{"formula": "Zn₂Sb₂O₇", "sg": "C2/m", "case": "+2.4% strain along [001], no Poisson relaxation", "xc": "GW (G0W0@HSE06)", "theoretical band gap [eV]": 4.22}
{"formula": "CaSr₅", "sg": "P4/mmm", "xc": "DFT (PBEsol)", "bulk modulus [GPa]": 13}